Computed values

| crystal | space group | theory | result |
|---|---|---|---|
| Y2Zn5Ge | Cmcm, #63 | r²SCAN | absorption of a small sphere in water (400 to 700 nm) 14 μm²/μm³; absorption of a small sphere in water (700 to 1350 nm) 5.1 μm²/μm³ |
| Sc2InAlC | P4/mmm, #123 | r²SCAN | quadrupole coupling size (In) 80.8 MHz; highest NQR line (In) 13.5 MHz; field gradient Vzz (Al) -4.99 ×10²¹ V/m²; field gradient's asymmetry (Al) 0.00; quadrupole coupling size (Al) 17.7 MHz; highest NQR line (Al) 5.30 MHz |